DFT results

When an inhibitor layer of 3-hexyne (bound by hexyne + H* → C6H11*) on amorphous MoO₃ with 4.1 OH/nm² (model of the native oxide on Mo) (1.46 nm² cell, 0.7 molecules per nm²) is calculated with r2SCAN+rVV10 (remark: one patch of a glass that a learned potential made), the mean length of the C-O bonds to the surface is 1.37 Å, the mean Bader charge of a molecule's largest adsorbed fragment is 0.85 e and the change in the cell's dipole moment from the uninhibited surface (positive if its positive end points outward) is 0.39 e Å.

When the gas-phase dissociative electron attachment e⁻ + MePO3H2 → CH2P(O)(OH)2 + H⁻ (parent molecule: methylphosphonic acid) is calculated with PBE0-D3(BJ)//ωB97X-D3(BJ) (remark: not checked against measurements), the thermochemical threshold energy at 0 K is 3.70 eV.

We ran DFT-HSE06 on the tetragonal (P42/nmc) phase of ZrO₂ doped with Gd on 12.5% of cation sites, with 3.12% of the O sites vacant for charge compensation (stress-free, one quasi-random Zr28Gd4O62 cell) (remark: not checked against measurements; the tetragonal cell is distorted, and is tetragonal only on average) and found that its shortest edge of the pseudocubic cell is 5.137 Å, its middle edge of the pseudocubic cell is 5.138 Å and its longest edge of the pseudocubic cell is 5.166 Å.

When the reactant complex of the gas-phase ligand exchange Nb((CH3)3CN)(N(CH3)2)3 + Al(CH3)3 → Nb((CH3)3CN)(N(CH3)2)2(CH3) + Al(N(CH3)2)(CH3)2 (singlet) is calculated with ωB97M-V//ωB97X-D3(BJ) (remark: not checked against measurements), the enthalpy at 298 K relative to the separated reactants is -105.6 kJ/mol.

We ran RPBE ΔSCF on r2SCAN+rVV10 geometries on a C atom (bonded to 2 H and 2 C; 1.9 Å above the adsorbate-free surface's top heavy atom) of intact adsorbed butanal on Ru(0001)-(2×2) with 0.25 ML of O in hcp sites (coverage 0.99 per nm²) (remark: its lab check passed, but had no case like this) and found that its core-level C 1s binding energy (from the Fermi level, calibrated to one measured line) is 284.32 eV.

We ran r2SCAN+rVV10 on the etch step (*O)SiF3 + H2O(g) → *OH + SiF3(OH)(g) (H2O breaking the last Si-O back bond; once the site has reacted with 1 HF) on amorphous SiO2 with 4.1 F per nm² (at the Si that starts bonded to F at 1.56, F at 1.57, F at 1.57 and O at 1.61 Å, whose 1.61 Å bond breaks, 1.45 nm² cell) (remark: this method missed its lab check on barriers; one patch of a glass that a learned potential made; one site of one small amorphous model; the surface is metastable, as it has a lower form) and found that its activation barrier (from the adsorbed state) is 0.95 eV, its transition-state energy (relative to the separated reactants) is 0.59 eV, its reverse barrier (from the adsorbed products) is 1.12 eV and its overall barrier (largest rise from any state to a later one, desorption included) is 0.95 eV.

When the aqueous cleavage of the Ge-F bond of [GeF4-F]⁻ by water (3 further explicit waters, in pure water, associative path) is calculated with ωB97M-V/C-PCM//B3LYP-D4 (remark: this method missed its lab check), the Gibbs energy barrier at 25 °C (largest rise from the reactants or any minimum reached first) is 57.9 kJ/mol and the log10 of the Eyring rate per bond in s⁻¹ (25 °C, in pure water) is 2.7.

We ran r2SCAN ΔSCF on r2SCAN+rVV10 geometries on a C atom (bonded to H, N and 2 C; C-N 1.46 Å, C-C 1.52 to 1.53 Å) of gaseous 1,3-diisopropyltriazene (Htriaz) (isolated molecule) and found that its core-level C 1s binding energy (from the vacuum level, calibrated to one measured line) is 291.70 eV, its core-level C 1s binding-energy shift (relative to C bonded to 4 H in gaseous CH4) is 0.86 eV, its initial-state part of the C 1s shift (relative to C bonded to 4 H in gaseous CH4) is 1.84 eV and its final-state (screening) part of the C 1s shift (relative to C bonded to 4 H in gaseous CH4) is -0.98 eV.

When the reaction Al(acac)* → Al* + acac* on Mo(110) (acac: acetylacetonate) is calculated with optB88-vdW//rev-vdW-DF2 (remark: the same calculation in rev-vdW-DF2 missed its lab check; DFT didn't follow the whole path), the activation barrier from the adsorbed reactant is 0.61 eV.

We ran harmonic transition-state theory on optB88-vdW//rev-vdW-DF2 on the Langmuir–Hinshelwood step NH* + O* → OH* + N* on Si-terminated CoSi₂(111) (remark: the same calculation in rev-vdW-DF2 missed its lab check on barriers; the surface itself rearranges) and found that its log10 of the backward rate constant in s⁻¹ (300 °C, per site at unit coverages) is 11.3.

When dissociative electron ionisation of an isolated LaOBr molecule giving neutral LaBr, O⁺ and 2 outgoing electrons is calculated with CCSD(T)//ωB97X-D3(BJ) (remark: not checked against measurements; a ground state's spin is unsure), the thermochemical threshold energy at 0 K is 21.28 eV.

We ran harmonic transition-state theory on r2SCAN+rVV10//rev-vdW-DF2 on CH₃I* → CH₃* + I* on Hf/N-terminated HfN(100) (remark: the same calculation in rev-vdW-DF2 missed its lab check on barriers; the program warned about an electronic state; no saddle, as the path falls straight to the products; a reactant or product has no intact minimum) and found that its log10 of the backward rate constant in s⁻¹ (300 °C, per site at unit coverages) is -11.6.